DFT results

Crystal; Symmetry; Method; Remark; Mixing enthalpy with respect to I4/mmm Fe3Pd4Ni and I4/mmm Fe3Pd4Co [meV atom⁻¹]
CoFe6NiPd8; Cmmm; HISS; doubtful: it includes the strain energy of another functional's geometry; -1.389